Computed values

transition-state theory on RPBE with PBEsol's prefactor run on single Sb atom adsorbed at the B step edge (triangular microfacet) of Pd(111) (remark: the same calculation in r2SCAN+rVV10 missed its lab check on barriers; the slab's magnetism may be an artefact; only a scale, as the barrier is under 3 kT) finished: Γ_hop per path on the terrace at 250 °C = 1.8e+11 s⁻¹, Γ_hop per path on the terrace at 400 °C = 3.1e+11 s⁻¹
r2SCAN+rVV10//rev-vdW-DF2 run on OH adsorbed on Si-terminated PtSi(011) (axes b < a < c) precovered with 7.6 O per nm², 1.58 nm² cell (remark: the same calculation in rev-vdW-DF2 missed its lab check on clean surfaces; the surface itself rearranges; the layer rearranges into a lower form than its reference; may include a further rebuilding of the surface) finished: energy of formation from H2O(g) and H2(g) = -1.16 eV, coverage-induced change in adsorption energy from the clean surface (positive if weaker) = 0.53 eV
PBEsol ΔSCF on r2SCAN+rVV10 geometries run on hydroxylated α-Al2O3(0001), with 15.3 bridging OH per nm², Al atom (in C4H10AlO4; bonded to O and C, and to 3 O of the surface) of the adsorbed product of the step O-AlMe(OiPr)* + O3 → O-AlMe(OCMe2-OOOH)* (earlier: AlMe2(OiPr) monomer binds at O-H and loses Me as CH4), coverage 0.73 per nm² (remark: its lab check passed, but had no case like this; the product may have lower forms) finished: Al 2p3/2 binding energy shift relative to the substrate peak = 0.19 eV
r2SCAN + transition-state theory with a kT/h prefactor run on O vacancy near the interface of SiO2 on Si0.5Ge0.5(001) strained to Si, 5.7 Å into the amorphous SiO2 from interface 1, total charge +1, reaction: Si-H-Si → Si-Si + H on a nearby anion (remark: one path at one site in one model; not checked against measurements) finished: log10 of the forward rate constant (s⁻¹) from the ZPE-corrected barrier at 125 °C = -17.6, log10 of the forward rate constant (s⁻¹) from the ZPE-corrected barrier at 400 °C = -4.9
DFT-HSE06 run on V_Si near the interface of HfO2-capped SiO2 on Si(001), in Si, d = 1.7 Å from interface 1 (top Si(001) face/SiO2), site CN = 4 (Si) (remark: one site in one model; shallow levels aren't counted; a nearby site is lower; a lower state of another sort isn't counted; the defect moves or rebonds away from this site; includes a wider rearrangement of the stack) finished: stable charge state at the Si VBM = 1 e, q at E_F = E_CBM of Si = -1 e
r2SCAN with HSE06 band edges run on Aurivillius-phase strontium bismuth tantalate [Cmc21], point defect Pt_Ta (remark: spin-orbit coupling matters here, and is left out; a charge may not be stable; less sure for a partly filled d or f shell; an unsure finite-size correction; the carriers may be the host's own; the host's gap is unsure) finished: charge-state transition level (+5/+4) referenced to the VBM = 0.35 eV, charge-state transition level (+5/+4) under the CBM = 3.42 eV
rev-vdW-DF2 run on CH3 adsorbed on F-precovered Ru(0001) with 11.8 F atoms per nm², slab cell with a surface area of 1.02 nm² (remark: this method missed its lab check on clean surfaces) finished: adsorbate binding energy (negative = attractive) = -1.77 eV, coverage-induced change in adsorption energy from the clean surface (positive if weaker) = 0.72 eV
DFT-HSE06 run on beta-gallium oxide, Vac_O–Be_Ga, 6 O around the Ga site (mean 2.00 Å) and 3 Ga around the O site (mean 1.87 Å), M = 1 μ_B for charge 0, 0 μ_B for charge -1, charge 0 in its metastable form (remark: one charge is never the lowest (negative U); the host also self-traps holes; from an extrapolated curve; such barriers missed their lab check, and real ones can be far lower) finished: E_b,p (classical, CC diagram, q = -1 before capture) = 0.36 eV
CCSD(T)//ωB97X-D3(BJ) run on dipolar dissociation (DD) channel e⁻ + Mn(O2CH)2 → [O2CH]⁻ + [Mn(O2CH)]⁺ + e⁻ (gas phase) (remark: not checked against measurements) finished: thermochemical threshold at 0 K = 8.85 eV
DFT-r2SCAN run on W substituting for Ru at the Σ5 (210)[001] symmetric tilt grain boundary in RuAl with the CsCl structure, most stable site, solute coverage of 1 atom per 1.19 nm² finished: minimum W-Ru distance from the solute = 2.49 Å, minimum W-Al distance from the solute = 2.59 Å, Bader charge on the W solute atom = 0.46 e, V_Vor(W solute) = 15.0 Å³
r2SCAN+rVV10//rev-vdW-DF2 run on reaction Sc(Me-amd)Cp2(g) + SiH3CH3(g) → ScSi(s) + 5/2 CpH(g) + 3/2 HCN(g) + 9/4 H2(g) + 1/4 N2(g) + CH4(g), Me-amd: N,N'-dimethylacetamidinate (remark: this method missed its lab check, putting depositions too far uphill) finished: electronic energy change of the reaction, ΔE = 6.27 eV, Gibbs free energy change at 200 °C for gaseous reactants and products each at 1 bar = 2.20 eV, Gibbs free energy change at 300 °C for gaseous reactants and products each at 1 bar = 1.47 eV, Gibbs free energy change at 400 °C for gaseous reactants and products each at 1 bar = 0.74 eV
RPBE run on diffusion of Br along the Rh(111)–α-Al2O3(0001) coincidence boundary, Al2O3 being Al-terminated, 3:1 coincidence cell, rotation angle 30°, Al2O3 strained by -2.2% and -2.2% (remark: the same calculation in r2SCAN missed its lab check; an idealized interface; the cell's two interfaces act on each other across the thin layer) finished: activation energy for migration of the Br–vacancy pair on Rh sites along [-101] = 1.85 eV, activation energy for migration of the Br–vacancy pair on Rh sites along [1-21] = 1.85 eV
HSE06-D3(BJ) on r2SCAN+rVV10 geometries run on AbA AbA-stacked bilayer of WSSe (Se-W-S from the bottom) over WSSe (S-W-Se from the bottom), under -2% biaxial strain, stacking listed bottom to top, anions in uppercase (remark: not checked against measurements; sensitive to the layer spacing, which this method didn't relax) finished: stacking energy relative to AbA BcB = 120.28 meV per unit cell
HSE06 ΔSCF run on a-Al2O3-coated a-InGaZnO4, O atom (bonded to 1 Al at 1.81 Å and 2 Ga at 1.88 to 1.94 Å; 4.5 Å from the defect's centre; 0.1 Å into the amorphous Al2O3 from the interface) at an O vacancy (charge +2; 0.2 Å into the amorphous InGaZnO4 from the interface) in a stack (remark: atoms' shifts narrowly missed their lab check; one small model of the interface; includes a wider rearrangement of the stack; not converged with the cell's size) finished: ΔE_B(O 1s) relative to the same atom in the defect-free system = 0.77 eV
HSE06 on r2SCAN+rVV10 geometries run on polar orthorhombic (Pca21) Hf0.5Zr0.5O2 with Sr on 6.25% of the cation sites and compensating vacancies on 3.12% of the O sites, (111) film at +2% biaxial strain, one quasi-random Hf15Zr15Sr2O62 cell, uniform polarization reversal through the tetragonal structure (remark: not checked against measurements; the tetragonal structure is distorted; the reversed state isn't stable) finished: ΔE‡ to reach the t phase = 1.5 meV per formula unit
DD-r2SCAN + one-dimensional multiphonon theory with HSE06 coupling run on monoclinic hafnium oxide [P21/c], Vac_O–C_O, O sites with 4 Hf ligands, mean bond length 2.20 Å, and 3 Hf ligands, mean bond length 2.08 Å, net spin moment 0 μB when the charge is +2 and 1 μB when it is +1, metastable geometry at charge +1 (remark: it has rearranged away from the named sites; one charge is never the lowest (negative U); one vibration describes it poorly; from an extrapolated curve; near or past the s-wave limit, so it only shows fast capture; such values missed their lab check badly, and real capture can be far faster) finished: electron capture cross-section σ_n at 300 K via direct multiphonon emission, defect charge q = +2 before capture = 3e-14 cm²
r2SCAN+rVV10 run on bare W(110), band of the N-H stretch of NH bonded to C and two W (one mode per cell) at the reacting site after the step aniline → NHPh* + H* (aniline dissociates at a bond to H), 1.1 nm² cell (remark: not checked against measurements; the product may have lower forms) finished: infrared band strength per cell for out-of-plane polarisation = 3.4 km/mol
DD-RSH-CAM run on Zn4SeS3 [P-43m], point defect Pt_i, ordered alloy finished: d_NN(Pt–S) at q = +2 = 2.43 Å, d_NN(Pt–S) at q = 0 = 2.27 Å
DFT-HSE06 run on 4H-SiC [P63mc], Si on C's site next to interstitial H, in its lowest form at each charge (remark: not checked against measurements) finished: lowest of the three principal elastic dipole components, charge +1, Fermi level pinned to the VBM (positive = lattice dilation) = 19.7 eV, intermediate principal value of the force dipole tensor (elastic dipole, positive for dilation of the crystal) in the +1 charge state, E_F at the valence band top = 23.7 eV, highest elastic dipole principal value for the defect with charge +1, Fermi level at the top of the valence band (expansion positive) = 24.9 eV
r2SCAN-D4/SMD//B3LYP-D4 run on Si-H scission in the SiGe cluster model SiH2(GeH3)-H by H2O, assisted by NH3, in water, 3 added explicit waters, c(etchant) = 1 mol/L, along the associative path (remark: this method missed its lab check) finished: maximum Gibbs energy rise from the reactants or any minimum to a later transition state at 25 °C = 78.2 kJ/mol, decadic logarithm of the Eyring–Polanyi rate per bond in s⁻¹ at 25 °C with etchant at 1 mol dm⁻³ = -0.9
PBEsol at r2SCAN's lattice run on C [Fd-3m], S on C's site next to S on C's site, charge -2, Cs symmetry finished: average distance between the defect S and its 2 neighbouring C atoms in a supercell of 96 lattice sites sampled at a single k-point = 1.672 Å
DFT-PBEsol run on amorphous InGaZnO4 with 6.9 OH/nm², band of the antisymmetric deformation of CH3 bonded to C (6 modes per cell) at the reacting site before the step O-H* + O-SiH2(NHtBu)* → (O)2SiH2* + tBuNH2 (earlier: SiH2(NHtBu)2 binds at O-H and loses NHtBu as tBuNH2), 1.2 nm² per periodic cell (remark: not checked against measurements; one small patch, and a learned potential made the glass) finished: infrared band strength per cell for out-of-plane polarisation = 12 km/mol
DD-PBE0 on HSE06 geometries run on HZO [Pc], La_Hf–Al_Zr, polar orthorhombic phase, Hf and Zr in alternate (001) planes, charge -1, spin 1/2, about C1 symmetry, nucleus: Hf with 7 O at 2.05 to 2.20 Å, 3.27 Å from the atom with the most spin (remark: this charge is never the stable one) finished: Voronoi spin population of the atom = -0.004 electrons
DFT-r2SCAN run on wurtzite gallium nitride [P63mc], Be_i–B_Ga, charge 0, C1 but nearly Cs symmetry, local vibrational mode: the 5th highest of 13, shared by the defect's Be and B finished: change in harmonic wavenumber when the defect's boron-11 atom is replaced by boron-10 = 6.8 1/cm, harmonic ¹⁴N → ¹⁵N isotope shift for an N atom 1.65 Å from the defect Be atom = -6.5 1/cm
r2SCAN+rVV10 run on Pca2_1 Hf0.5Zr0.5O2:(Gd,Si) with 6.25% Gd and 3.12% Si on the cation sublattice and 1.56% charge-compensating V_O on the O sublattice, zero stress, single Zr15Hf14Gd2SiO63 SQS, single domain, axis 1 ∥ long axis, axis 3 ∥ P (fluorite reference) finished: clamped-ion piezoelectric constant e33 = 0.58 C/m2, piezoelectric tensor component e33, internal-displacement contribution = -1.34 C/m2, clamped-ion elastic stiffness C33 = 436 GPa
DFT-HSE06 run on hafnium silicate [I41/amd], H_i–B_Si, charge +1, spin 1/2, about C1 symmetry, nucleus: O with 1 B at 1.42 Å and 2 Hf at 2.15 to 2.22 Å, 2.49 Å from the atom with the most spin finished: N_p↑ − N_p↓ in the atom's PAW sphere = 0.035 electrons
HSE06 ΔSCF on r2SCAN+rVV10 geometries run on Y2O3(111) (bixbyite, hydroxylated, bridging OH: 3.1 nm⁻²), C atom (in C6H6N; bonded to H and 2 C; C-C 1.38 to 1.40 Å; one of 2 alike) of the adsorbed product of the step OH* + aniline → NHPh* + H2O, surface coverage 0.52 nm⁻² (remark: not checked against measurements; the product may have lower forms) finished: core-level C 1s binding-energy shift (relative to C bonded to H and 2 C in gaseous aniline, C-C 1.39 to 1.40 Å) = -0.85 eV
ωB97M-V without VV10//ωB97X-D3(BJ) run on gaseous Co(vtms)(CO)2(NO), name: dicarbonyl(nitrosyl)(vinyltrimethylsilane)cobalt (remark: spin-contaminated) finished: magnitude of the dipole moment = 2.34 D
PBEsol + Boltzmann transport run on α-tungsten monoboride (remark: the same calculation in r2SCAN missed its lab check) finished: electron mean free path in the a direction at 295 K, as the ρλ product over the electron-phonon resistivity = 6.71 nm, λ_c at 295 K, electron mean free path from (ρλ)_c/ρ_ph,c = 7.45 nm, a-axis electron mean free path at 295 K (current-weighted average) = 7.34 nm, current-weighted electron mean free path along the c axis at 295 K = 7.86 nm
optB88-vdW//rev-vdW-DF2 run on reaction Zr(N(CH3)2)2(Cp)* → Zr(N(CH3)2)(Cp)* + N(CH3)2* on Al-terminated D023-ZrAl3(110) (remark: the same calculation in rev-vdW-DF2 missed its lab check) finished: forward activation barrier from the adsorbed reactant = 0.80 eV
r2SCAN on r2SCAN+rVV10 geometries run on HfS2 (P-3m1) with Re on 4.17% of the Hf sites (6.2×10²⁰ cm⁻³), bulk layered crystal, periodic array of neutral dopants, at the undoped r2SCAN+rVV10 lattice, no spin-orbit coupling (remark: not checked against measurements) finished: M_tot per dopant = 3 μ_B, Re local moment = 2.12 μ_B, magnetic moment on the nearest neighbors of Re = 0.23 μ_B
G0W0@ωB97X-D3(BJ)//ωB97X-D3(BJ) run on gaseous nBu, name: butyl radical (remark: not checked against measurements) finished: E_B of occupied level 1 (numbered from the HOMO, degenerate levels grouped) = 8.5 eV, E_B of occupied level 2 (numbered from the HOMO, degenerate levels grouped) = 12.1 eV, E_B of occupied level 3 (numbered from the HOMO, degenerate levels grouped) = 12.4 eV, E_B of occupied level 4 (numbered from the HOMO, degenerate levels grouped) = 13.5 eV, E_B of occupied level 5 (numbered from the HOMO, degenerate levels grouped) = 13.8 eV, E_B of occupied level 6 (numbered from the HOMO, degenerate levels grouped) = 14.1 eV